Computed values

Sr2PaScBi4 in P2/m by r²SCAN+rVV10 → computed least direct gap 0.45 eV, computed band gap with spin-orbit coupling 0.13 eV
AgCuIn2Te4 in I-4 by HSE06 → computed least direct gap 0.97 eV, computed band gap with spin-orbit coupling 0.71 eV, computed least direct gap with spin-orbit coupling 0.71 eV
H2Te2O3F4 in Fdd2 by HSE06 → computed least direct gap 6.15 eV, computed band gap with spin-orbit coupling 6.02 eV, computed least direct gap with spin-orbit coupling 6.02 eV
Yb2Si5N8 in Cc by HSE06 → computed least direct gap 2.16 eV, computed band gap with spin-orbit coupling 1.61 eV, computed least direct gap with spin-orbit coupling 1.61 eV
ZnSbF5 in P21/c by HSE06 → computed least direct gap 5.23 eV, computed band gap with spin-orbit coupling 5.20 eV, computed least direct gap with spin-orbit coupling 5.20 eV
Ge2As2O7 in P-1 by HSE06 → computed least direct gap 5.28 eV, computed band gap with spin-orbit coupling 5.25 eV
cerussite (lead(II) carbonate) in Pnma by HSE06 → computed least direct gap 4.71 eV, computed band gap with spin-orbit coupling 4.36 eV, computed least direct gap with spin-orbit coupling 4.44 eV; vs experiment: band gap 4.4 eV
Rb2CaCdCl6 in Fm-3m by r²SCAN+rVV10 → computed least direct gap 4.93 eV
CaInPuBr6 in P-31c by HSE06 → computed least direct gap 2.69 eV
Na6Sn2Se7 in C2/c by HSE06 → computed least direct gap 2.41 eV, computed band gap with spin-orbit coupling 2.35 eV, computed least direct gap with spin-orbit coupling 2.35 eV
FeTiTaO6 in P42nm by HSE06 → computed least direct gap 3.46 eV, computed band gap with spin-orbit coupling 3.43 eV
Sr4(BO3)2(O2) in P-1 by r²SCAN → computed least direct gap 3.78 eV
CaV2O4 in P1 by r²SCAN+U → computed least direct gap 0.76 eV; vs experiment: CaV2O4 (calcium ferrite type, Pnma): optical gap 0.07 eV (polycrystal, onset of interband conductivity, optical conductivity)
Cs5CuPoO2 in P4/mmm by HSE06 → computed least direct gap 1.82 eV, computed band gap with spin-orbit coupling 1.77 eV, computed least direct gap with spin-orbit coupling 1.80 eV
C6H8N4O6S2 in C2/c by HSE06 → computed least direct gap 4.84 eV, computed band gap with spin-orbit coupling 4.82 eV
disodium selenate (Na2SeO4) in Cmcm by HSE06 → computed least direct gap 5.72 eV, computed band gap with spin-orbit coupling 5.57 eV